We ran r2SCAN meta-GGA on Sc3RhPd2Ga3 [P-62m] and found that its quadrupole coupling size (Ga) is 21.6 MHz and its highest NQR line (Ga) is 10.9 MHz.

When TlK$_{2}$TeS [P2$_{1}$/m] is calculated with r2SCAN+rVV10, the field gradient Vzz (Tl) is -31.8 ×10²¹ V/m², the field gradient's asymmetry (Tl) is 0.84, the field gradient Vzz (Te) is 43.0 ×10²¹ V/m², the field gradient's asymmetry (Te) is 0.52, the field gradient Vzz (S) is 10.6 ×10²¹ V/m² and the field gradient's asymmetry (S) is 0.13.

We ran r2SCAN meta-GGA on the Sr-Mg-Al compound SrMg$_{3}$Al$_{2}$ [C2/m] and found that its absorption of a small sphere in water (400 to 700 nm) is 13 μm²/μm³ and its absorption of a small sphere in water (700 to 1350 nm) is 4.7 μm²/μm³.

When SrPd6SiAs3 [P-6m2] is calculated with r2SCAN meta-GGA, the interband ε2 (0.5 eV) is 76, the interband ε2 (0.75 eV) is 55, the interband ε2 (1 eV) is 37, the interband ε2 (1.25 eV) is 33, the interband ε2 (1.5 eV) is 24 and the interband ε2 (2 eV) is 14.

We ran r2SCAN+rVV10 on SrSnS3 [R-3] and found that its nearest neighbours (Sn–S) is 2.56 Å and its nearest neighbours (Sr–S) is 2.89 Å.

We ran r2SCAN meta-GGA on CuNb$_{4}$C$_{2}$S [P-6m2] and found that its width of hyperbolic range is 0.00 eV and its mean interband ε2 from 800 to 2500 nm is 58.

We ran r2SCAN meta-GGA on the Pd-Pt-Zn compound Pd$_{6}$PtZn [P4/mmm] and found that its net moment is 0.17 μB/atom.

When the lanthanum copper gallium germanide La$_{2}$Cu$_{3}$GaGe$_{4}$ [P-4m2] is calculated with r2SCAN meta-GGA, the colour CIELAB (L*) is 79, the colour CIELAB (a*) is 0.00, the colour CIELAB (b*) is 1 and the colour CIELAB (C*) is 1.

We ran r2SCAN+U on the cesium palladium plutonium oxide Cs$_{2}$PdPu$_{3}$O$_{12}$ [R-3] and found that its nearest neighbours (Pu–O) is 1.92 Å, its nearest neighbours (Pd–O) is 1.98 Å and its nearest neighbours (Cs–O) is 3.37 Å.

When K3Al2As3 [P21/m] is calculated with r2SCAN+rVV10, the bulk over shear modulus is 2.39, the longitudinal sound speed is 3.45 km/s, the transverse sound speed is 1.78 km/s, the mean sound speed is 2.00 km/s, the Debye temperature is 198 K and the minimum lattice thermal conductivity is 0.43 W/(m K).

When the Hf-Zr-Ni compound HfZrNi [Ima2] is calculated with r2SCAN meta-GGA, the reflectance (450 nm) is 53 %, the reflectance (550 nm) is 61 %, the reflectance (633 nm) is 62 % and the reflectance (650 nm) is 63 %.

When the V-Ru compound V$_{3}$Ru [Cmcm] is calculated with r2SCAN meta-GGA, the interband ε2 (3 eV) is 29 and the interband ε2 (5 eV) is 11.

When the titanium niobium tin nitride Ti$_{2}$NbSnN [Cmcm] is calculated with r2SCAN meta-GGA, the elastic constant (C44) is 35.9 GPa, the elastic constant (C55) is 59.5 GPa and the elastic constant (C66) is 97.1 GPa.

When the La-Y-Ga compound La$_{5}$YGa$_{6}$ [Cmmm] is calculated with r2SCAN meta-GGA, the mean Bader charge (La) is 1.19 e, the mean Bader charge (Y) is 1.50 e and the mean Bader charge (Ga) is -1.24 e.

When the lithium silver manganese chloride LiAgMnCl$_{4}$ [Imma] is calculated with r2SCAN+U shifted to the HSE06 gap, the refractive index at 589 nm (along a) is 1.81, the refractive index at 589 nm (along b) is 1.83 and the refractive index at 589 nm (along c) is 1.83.

We ran r2SCAN+rVV10 on the potassium yttrium zirconium selenide K$_{2}$Y$_{2}$ZrSe$_{6}$ [C2/m] and found that its mean Bader charge (K) is 0.81 e, its mean Bader charge (Y) is 1.96 e, its mean Bader charge (Zr) is 2.10 e and its mean Bader charge (Se) is -1.27 e.